Calculated properties

Compound  Case  Functional  Remark  Ge 3d5/2 BE (vs. E_vac of the adsorbate-free surface, one-point calibration to experiment) [eV]  Binding energy offset of the germanium 3d5/2 photoemission peak from the substrate's own peak [eV]  ΔBE_initial(Ge 3d5/2) vs. substrate peak [eV]  Final-state term of ΔEB(Ge 3d5/2) relative to the substrate peak [eV]
clean Ge(100)-p(2×2) with buckled dimers  surface Ge atom (bonded to 3 Ge, and to N of the adsorbate; 0.4 Å below the adsorbate-free surface's top heavy atom) beside intact adsorbed SiMe3(NHSiMe3), θ = 0.78 nm⁻²  r2SCAN ΔSCF on r2SCAN+rVV10 geometries  its lab check passed, but had no case like this; a 3p hole stands in for the 3d one  34.24  0.44  0.35  0.09